Q: What does r2SCAN meta-GGA give for 211 MAX phase AlHf₂C?
A: The shear modulus G is 114 GPa and the Young's modulus of elasticity is 271 GPa.

Task: estimate the r2SCAN+D4 result for ordered SiSe₀.₈₇₅S₀.₁₂₅ (#2).
Answer: ρ_calc 3.87 g/cm3 and energy relative to the most stable decomposition products 405 meV/atom

Q: What does r2SCAN+rVV10 give for the (210) surface of NbRhSi (Pnma)?
A: The surface energy is 2.7 J m⁻².

Task: estimate the r2SCAN meta-GGA result for Cu₃Ir (#221).
Answer: shear modulus G 61 GPa and Young's modulus of elasticity 166 GPa